{"formula": "tetragonal CuCrSrAs2", "sg": "I-4m2, no. 119", "xc": "DFT-r2SCAN", "Cr magnetic moment [Bohr magnetons]": 3.05, "Cu magnetic moment [Bohr magnetons]": -0.06, "As magnetic moment [Bohr magnetons]": -0.14}
{"formula": "orthorhombic VY3B7", "sg": "Cmcm, no. 63", "xc": "DFT-r2SCAN", "elastic constant C11 [GPa]": 335, "elastic constant C12 [GPa]": 82.2, "elastic constant C13 [GPa]": 72.1, "elastic constant C22 [GPa]": 314, "elastic constant C23 [GPa]": 83.3, "elastic constant C33 [GPa]": 375}